{"compound": "MnCu₂SiS₄(100) surface", "space_group": "I4̄2m, tetragonal", "system": "7.9 Å thick layer", "method": "WC", "magnetic moment [μ_B/atom]": 0.5}
{"compound": "CrBO₄(100) surface", "space_group": "I4̄, tetragonal", "system": "4.6 Å thick layer", "method": "WC", "magnetic moment [μ_B/atom]": 0.2}
{"compound": "IrNiO4", "space_group": "I41md", "system": "(110) surface, 6.6 Å film", "method": "r²SCAN", "magnetic moment [μ_B/atom]": 0.3}
{"compound": "NaMgCuF6", "space_group": "P312", "system": "(11-20) surface, 10.3 Å film", "method": "GGA-PBEsol", "magnetic moment [μ_B/atom]": 0.1}